Calculated properties

We ran LAK on Al3PtFe2 (P4/mmm) (remark: doubtful: it includes the strain energy of another functional's geometry) and found that its formation energy is -0.26 eV per atom.
We ran DFT-PBEsol on Cr3GeP (Cmcm) and found that its formation energy is -0.07 eV per atom.
When InLuS3 (Cmc21) is calculated with rev-vdW-DF2, the formation energy is -1.38 eV per atom.
We ran DFT (r2SCAN) on V4WNb5 (P4/mmm) and found that its formation energy is 0.05 eV per atom.
We ran TPSS on mercuric molybdate (C2/c) (remark: doubtful: it includes the strain energy of another functional's geometry) and found that its formation energy is -1.39 eV per atom.
We ran N12 on Cu3V (Fm-3m) and found that its formation energy is 0.22 eV per atom.
When SnTiO4 (I-4m2) is calculated with DFT-PBEsol, the formation energy is -2.36 eV per atom.
When HgSnPb2S4 (P2/m) is calculated with DFT (r2SCAN), the formation energy is -0.43 eV per atom.
When Sc2O (I41/amd) is calculated with hybrid DFT (HSE06) (remark: doubtful: it includes the strain energy of another functional's geometry), the formation energy is -2.08 eV per atom.
We ran DFT-PBEsol on Hf4Te5S (C2/m) and found that its formation energy is -0.94 eV per atom.
We ran TPSS on VPO5 (P4/nmm) (remark: doubtful: it includes the strain energy of another functional's geometry) and found that its formation energy is -2.17 eV per atom. As measured, VPO5 (phase not stated) has a formation enthalpy of -2.4556 eV/atom (298 K).
When Al3NiTi2 (R-3m) is calculated with DFT-PBEsol, the formation energy is -0.48 eV per atom.